{"compound": "intermediate in the aqueous cleavage of the Si-O bond of Si(CH3)2(OH)-OSiH3 (a cluster model of a low-k organosilicate) by F⁻ with NH4⁺", "system": "3 further explicit waters, etchant at 1 mol/L, its parts already together, associative path; at this point: adduct", "method": "ωB97M-V/SMD//B3LYP-D4", "Wiberg bond index (WBI) for the Si-O bond to the departing group": 0.51, "net atomic charge of the silicon centre from intrinsic atomic orbitals [e]": 1.68, "IAO charge on the leaving O [e]": -1.02, "Wiberg bond index of the newly formed Si–F bond": 0.35}
{"compound": "the second transition state in the aqueous cleavage of the Si-O bond of Si(NH2)(OH)2-OSiH3 (a cluster model of silicon oxynitride) by OH⁻ with N(CH3)4⁺", "system": "3 further explicit waters, etchant at 1 mol/L, its parts already together, associative path; at this point: H transfer", "method": "ωB97M-V/SMD//B3LYP-D4", "Wiberg bond index (WBI) for the Si-O bond to the departing group": 0.53, "net atomic charge of the silicon centre from intrinsic atomic orbitals [e]": 1.82, "IAO charge on the leaving O [e]": -1.04}
{"compound": "third transition state in the aqueous cleavage of the Si-O bond of Si(OH)F2-OH by water (helped by H3PO4)", "system": "3 further explicit waters, etchant at 1 mol/L, associative path; at this point: H transfer", "method": "ωB97M-V/SMD//B3LYP-D4", "Wiberg bond index (WBI) for the Si-O bond to the departing group": 0.60, "net atomic charge of the silicon centre from intrinsic atomic orbitals [e]": 1.97, "IAO charge on the leaving O [e]": -0.79}
{"compound": "first TS for hydrolysing the Si-O bond of the SiH₂(GeH₃)-OH cluster, a model of SiGe, in acid with H₃O⁺ in water", "system": "3 further explicit waters, etchant at 1 mol/L, associative path; at this point: Si-O forms and H transfer", "method": "ωB97M-V/SMD//B3LYP-D4", "Wiberg bond index (WBI) for the Si-O bond to the departing group": 0.58, "net atomic charge of the silicon centre from intrinsic atomic orbitals [e]": 0.85, "IAO charge on the leaving O [e]": -0.77, "Wiberg index for the partially formed Si-O bond": 0.12}
{"compound": "first transition state in the aqueous cleavage of the Si-O bond of Si(C(CH3)3)(OH)2-OSiH3 (a cluster model of a low-k film or a silane's monolayer) by H3PO4", "system": "3 further explicit waters, etchant at 1 mol/L, associative path; at this point: Si-O forms and H transfer", "method": "ωB97M-V/SMD//B3LYP-D4", "Wiberg bond index (WBI) for the Si-O bond to the departing group": 0.75, "net atomic charge of the silicon centre from intrinsic atomic orbitals [e]": 1.77, "IAO charge on the leaving O [e]": -1.00, "Wiberg index for the partially formed Si-O bond": 0.19}
{"compound": "fifth transition state in the aqueous cleavage of the Si-O bond of SiF3-OHf(OH)3 (a cluster model of a silicate of Hf) by water", "system": "3 further explicit waters, in pure water, associative path; at this point: Si-O breaks", "method": "ωB97M-V/SMD//B3LYP-D4", "Wiberg bond index (WBI) for the Si-O bond to the departing group": 0.07, "net atomic charge of the silicon centre from intrinsic atomic orbitals [e]": 1.99, "IAO charge on the leaving O [e]": -0.83}
{"compound": "INT2 for cleavage of the Si-O bond of the SiO₂ model cluster Si(OSiH₃)F₂-OSiH₃ by F⁻ in aqueous solution", "system": "1 further explicit water, etchant at 1 mol/L, associative path; at this point: adduct", "method": "ωB97M-V/SMD//B3LYP-D4", "Wiberg bond index (WBI) for the Si-O bond to the departing group": 0.58, "net atomic charge of the silicon centre from intrinsic atomic orbitals [e]": 1.94, "IAO charge on the leaving O [e]": -1.03}
{"compound": "SiO₂ model cluster Si(OH)₂F-OSi(OH)₃ at the first transition state of its silicon–oxygen bond cleavage by H₃PO₄ in aqueous medium", "system": "4 further explicit waters, etchant at 1 mol/L, associative path; at this point: Si-O forms and H transfer", "method": "ωB97M-V/SMD//B3LYP-D4", "Wiberg bond index (WBI) for the Si-O bond to the departing group": 0.71, "net atomic charge of the silicon centre from intrinsic atomic orbitals [e]": 1.97, "IAO charge on the leaving O [e]": -1.02, "Wiberg index for the partially formed Si-O bond": 0.22}
{"compound": "first transition state (TS1) in the aqueous reaction of H2O with Si(OSiH₃)(OH)₂-OSiH₃ (SiO₂ model cluster, Si-O bond cleavage)", "system": "no further explicit waters, etchant at 1 mol/L, associative path; at this point: Si-O forms", "method": "ωB97M-V/SMD//B3LYP-D4", "Wiberg bond index (WBI) for the Si-O bond to the departing group": 0.63, "net atomic charge of the silicon centre from intrinsic atomic orbitals [e]": 1.89, "IAO charge on the leaving O [e]": -1.03, "Wiberg index for the partially formed Si-O bond": 0.35}
{"compound": "the first transition state in the aqueous cleavage of the Si-O bond of Si(OH)2F-OSiH3 (a cluster model of SiO2) by HF", "system": "1 further explicit water, etchant at 1 mol/L, associative path; at this point: Si-F forms and 2 H transfers", "method": "ωB97M-V/SMD//B3LYP-D4", "Wiberg bond index (WBI) for the Si-O bond to the departing group": 0.71, "net atomic charge of the silicon centre from intrinsic atomic orbitals [e]": 1.97, "IAO charge on the leaving O [e]": -1.02, "Wiberg index for the partially formed Si-F bond": 0.24}
{"compound": "second transition state in the aqueous cleavage of the Si-O bond of Si(OH)3-OAs(OH)2 (a cluster model of arsenic-doped oxide) by HO2⁻ (keeping its O-O bond)", "system": "3 further explicit waters, etchant at 1 mol/L, associative path; at this point: Si-O breaks", "method": "ωB97M-V/SMD//B3LYP-D4", "Wiberg bond index (WBI) for the Si-O bond to the departing group": 0.25, "net atomic charge of the silicon centre from intrinsic atomic orbitals [e]": 1.86, "IAO charge on the leaving O [e]": -0.94}
{"compound": "the second transition state in the aqueous cleavage of the Si-O bond of Si(OH)3-OC(O)CH3 (a cluster model of deposited SiO2) by acid hydrolysis with H3O⁺", "system": "3 further explicit waters, etchant at 1 mol/L, associative path; at this point: Si-O breaks and H transfer", "method": "ωB97M-V/SMD//B3LYP-D4", "Wiberg bond index (WBI) for the Si-O bond to the departing group": 0.22, "net atomic charge of the silicon centre from intrinsic atomic orbitals [e]": 1.92, "IAO charge on the leaving O [e]": -0.57}
{"compound": "second transition state in the aqueous cleavage of the Si-O bond of Si(OH)2-O in the ring Si(OH)2O(SiH2O)2 (a cluster model of strained SiO2) by HF with HCl", "system": "3 further explicit waters, etchant at 1 mol/L, its parts already together, associative path; at this point: H transfer", "method": "ωB97M-V/SMD//B3LYP-D4", "remark": "the vibrations don't confirm a saddle", "Wiberg bond index (WBI) for the Si-O bond to the departing group": 0.52, "net atomic charge of the silicon centre from intrinsic atomic orbitals [e]": 1.93, "IAO charge on the leaving O [e]": -1.01}
{"compound": "the first transition state in the aqueous cleavage of the Si-O bond of Si(OH)3-OH by OH⁻", "system": "1 further explicit water, etchant at 1 mol/L, associative path; at this point: Si-O forms and H transfer", "method": "ωB97M-V/SMD//B3LYP-D4", "Wiberg bond index (WBI) for the Si-O bond to the departing group": 0.71, "net atomic charge of the silicon centre from intrinsic atomic orbitals [e]": 1.90, "IAO charge on the leaving O [e]": -0.94, "Wiberg index for the partially formed Si-O bond": 0.23}
{"compound": "second transition state in the aqueous cleavage of the Si-O bond of Si(CH3)(OH)2-OSiH3 (a cluster model of a low-k organosilicate) by water", "system": "no further explicit waters, etchant at 1 mol/L, associative path; at this point: Si-O breaks and H transfer", "method": "ωB97M-V/SMD//B3LYP-D4", "Wiberg bond index (WBI) for the Si-O bond to the departing group": 0.26, "net atomic charge of the silicon centre from intrinsic atomic orbitals [e]": 1.82, "IAO charge on the leaving O [e]": -1.05}
{"compound": "second transition state in the aqueous cleavage of the Si-O bond of SiF3-OZr(OH)3 (a cluster model of a silicate of Zr) by HF with H3O⁺", "system": "3 further explicit waters, etchant at 1 mol/L, its parts already together, associative path; at this point: H transfer", "method": "ωB97M-V/SMD//B3LYP-D4", "Wiberg bond index (WBI) for the Si-O bond to the departing group": 0.66, "net atomic charge of the silicon centre from intrinsic atomic orbitals [e]": 2.05, "IAO charge on the leaving O [e]": -0.89}